Calculated properties

| compound | symmetry | system | expt. | functional | calculated band gap E_g [eV] |
|---|---|---|---|---|---|
| BiCl₃ | P3̄, trigonal | - | - | HSE06@PBE | 4.14 |
| Hg | P6/mmm, hexagonal | +0.8% [0001] uniaxial strain | unstrained Hg (solid): band gap 0 eV (a metal, no gap) | LDA | 0.00 |